According to evGW0, Ba2AsO in I4/m has a computed band gap of 1.71 eV.
According to r²SCAN+U+rVV10, Fe$_{2}$O$_{3}$·2H$_{2}$O in #5 has a computed band gap of 3.48 eV.
At the optB86b-vdW level, Si$_{2}$O$_{2}$NF in #4 shows a volume of 12.5 Å³/atom.
At the PBE0 level, BaPb$_{2}$F$_{6}$ in #150 shows a volume of 17.1 Å³/atom.
At the r2SCAN meta-GGA level, Sr2FeIrO6 in I4/mmm shows a largest atomic moment of 3.71 μB, a magnetisation of 0.00 T, a size of the spin polarisation at Fermi level of 0.0 % and a lead of parallel spins over the best other order of -23 meV per magnetic atom.
According to r2SCAN meta-GGA, BaPd4Ge4 in P4/mbm has a formation energy of -0.53 eV/atom.
At the GGA-PBE level, ZnBeS2 in Pna21 shows a computed band gap of 3.44 eV.
At the r2SCAN meta-GGA level, beta1-ThK<sub>2</sub>F<sub>6</sub> shows a formation energy of -3.89 eV/atom.
At the r²SCAN+rVV10 level, LaSiI in #164 shows a magnetic moment of 0.00 μB/atom.
At the r2SCAN meta-GGA level, Ca$_{8}$NiC in #164 shows a density of 1.89 g/cm³, an energy above competing phases of 138 meV/atom, a cohesive energy of 2.83 eV/atom and a states at Fermi level of 0.64 per eV per atom.
According to r2SCAN meta-GGA, GdRh$_{5}$H$_{3}$ in #157 has a shear modulus of 65 GPa and a Young's modulus of 173 GPa.
At the r2SCAN meta-GGA level, Li$_{4}$Pt$_{5}$O$_{12}$ in #10 shows a Bader charge of O of -0.96 e.
According to r2SCAN meta-GGA, ScCo3C2 in P6/mmm has a formation energy of -0.07 eV/atom.
At the DFT-LDA level, Bi2I3Cl3 in Fdd2 shows a density of 5.30 g/cm³.
At the r²SCAN+rVV10 level, Cs$_{2}$NaLuCl$_{6}$ in #164 shows a density of 3.74 g/cm³, an energy above competing phases of 40 meV/atom and a cohesive energy of 4.00 eV/atom.
According to r²SCAN+rVV10, ThGeOS2 in P4/nmm has a computed band gap of 0.44 eV.
According to r²SCAN+D4, S$_{3}$O$_{4}$Cl$_{6}$ in #5 has a density of 2.00 g/cm³ and an energy above competing phases of 186 meV/atom.
According to r2SCAN meta-GGA, KCrFeP$_{2}$ in #129 has a formation energy of -0.51 eV/atom.
At the HSE06 hybrid DFT level, Pb$_{3}$BeO$_{4}$ in #4 shows a computed least direct gap of 3.06 eV, a density of 8.07 g/cm³ and an energy above competing phases of 171 meV/atom.
According to a test of r²SCAN+U's magnetic order (no splitting calculated), NiMoO$_{3}$ in #161 has a mean altermagnetic splitting in HSE06 of 0.000 eV.
According to r²SCAN+rVV10, CoFeSe$_{2}$ in #115 has a magnetic moment of 0.00 μB/atom.
At the r²SCAN+U level, K$_{2}$CoI$_{4}$ in #4 shows a density of 3.64 g/cm³ and an energy above competing phases of -23 meV/atom.
As measured, CuAl0.5Ga0.5Se2 (alloy) has a band gap of 2.21 eV (single crystal, 10 K, from A exciton series, wavelength-modulated reflectivity). According to HSE06 hybrid DFT, Cu2GaAlSe4 in P2221 has a computed band gap of 1.80 eV.
At the GGA-PBE level, GdMg$_{2}$ in #227 shows a bulk modulus of 38 GPa.